Computed values

## Sr3PbO4 (Pm-3m)
SCAN results
remark: doubtful: the cell and its end members may not have kept one structure
excess enthalpy over a mechanical mixture of Fm-3m SrO and Fm-3m PbO: -38.64 meV/atom

## O4Pb3Sr (Pm-3m)
SCAN results
remark: doubtful: the cell and its end members may not have kept one structure
excess enthalpy over a mechanical mixture of Fm-3m SrO and Fm-3m PbO: -34.09 meV/atom